Calculated properties

[HSE06 ΔSCF on r2SCAN+rVV10 geometries] hydroxylated m-HfO2(-111) with terminal and bridging OH coverages of 2.3 and 2.3 nm⁻², surface Hf atom (bonded to 6 O, and to Cl of the adsorbate; 1.5 Å below the adsorbate-free surface's top heavy atom) beside intact adsorbed SiCl2, coverage 0.76 per nm² (remark: its lab check passed, but had no case like this; at best metastable, as a reacted form is lower; less sure, as electrons probably drifted into a level that the hole pulls down; less sure for a transition metal in a compound): Hf 4f7/2 binding energy shift relative to the substrate peak = 0.26 eV
[harmonic transition-state theory on r2SCAN+rVV10//rev-vdW-DF2] surface reaction Ru(CO)4(ads) → Ru(CO)3(ads) + CO(ads) on NH-covered Ru(0001) (7.9 NH per nm²), 1.02 nm² cell (remark: the same calculation in rev-vdW-DF2 missed its lab check on clean surfaces' barriers; a ligand is bound by another atom than usual; the layer rearranges into a higher form than its reference, and a lower one may exist; may be too fast, as any rise to the separated fragments isn't counted): 200 °C forward rate constant, log10(k/s⁻¹) = 11.1, 300 °C forward rate constant, log10(k/s⁻¹) = 11.8, 400 °C forward rate constant, log10(k/s⁻¹) = 12.4
[rev-vdW-DF2] amorphous SiO2 with 4.1 OH per nm², band of the Si-O stretch of OH bonded to Si (the higher in wavenumber of 2 such; one mode per cell) at the reacting site before the step O-H* + O-HfCl3* → (O)2HfCl2* + HCl (earlier: HfCl4 binds at O-H and loses Cl as HCl), 1.5 nm² cell (remark: such values missed their lab check in r2SCAN+rVV10; one small patch, and a learned potential made the glass): harm. freq. = 1030 cm^-1
[RPBE//rev-vdW-DF2] reaction Ir(acac)(CO)2* + O* → Ir(CO)2* + CH3C(O)2CHC(CH3)O* on Ir(100), acac: acetylacetonate (remark: this method puts whole depositions too far uphill): ΔE_rxn (species adsorbed separately) = -0.19 eV
[DFT-HSE06] diamond cubic Si, substitutional Au impurity next to a substitutional S impurity, charge +1, spin 1, about C3v symmetry, nucleus: Si with 4 Si at 2.35 to 2.36 Å, 7.7 Å from the atom with the most spin, mean of 6 alike (remark: the ground state is unsure; the isotropic part lacks core polarization): ²⁹Si principal hyperfine coupling constant (smallest in magnitude) = -2.41 MHz, middle principal silicon-29 HFC value by magnitude = -2.53 MHz, ²⁹Si principal hyperfine coupling constant of largest magnitude = -5.59 MHz
[LAK on r2SCAN geometries] InSb (F-43m) with S on 3.12% of the Sb sites (4.5×10²⁰ cm⁻³), periodic array of neutral dopants, at the undoped r2SCAN+rVV10 lattice, no spin-orbit coupling (remark: not checked against measurements): E_F relative to the CB edge (undoped host, rigid bands, equal number of added electrons) = 0.861 eV, rigid-band DOS at E_F of the host at the same n-type carrier concentration = 2.7e+21 per eV per cm³